r²SCAN+rVV10 predicts that an isolated slab with 6 metal-atom layers built from bulk P42/nmc HfO2 in the (101) orientation (indexed on a 3.6 × 3.6 × 5.2 Å cell, with 2 H2O taken up on each face, doped with 1 Ti for Hf per 45 Å² cell, dopants in the middle layers) (remark: not checked against measurements) has a mean effective coordination number of Ti of 4.8, a mean bond length of Ti of 1.937 Å, a mean Bader charge of Ti of 2.33 e and a mean change in the bond vectors far from the dopants of 0.06 Å.